Simulation summary

calcium nickel copper germanide (Ca2Ni4CuGe3) (P-4m2), neutral Ni on the Ge site (Ni_Ge) (4-fold site), supercell size: 30 atoms, reference: pure elements | MACE-MPA-0 (machine-learned potential) | E_f: 1.35 eV
ThCo2P2 (P4/nmm) | vdW-DF2 | mean density of states in a window of roughly ±0.4 eV centred on EF: 0.499 states/eV per atom | spin polarisation of the electronic states near the Fermi level: 4.27 % | maximum local spin moment: 0.737 Bohr magnetons